SrAu4Sb (#216), neutral gold-on-antimony antisite, 24-atom cell; r2SCAN+D4; density of electronic states g(E) within roughly 0.4 eV on either side of the Fermi level 0.269 states/eV per atom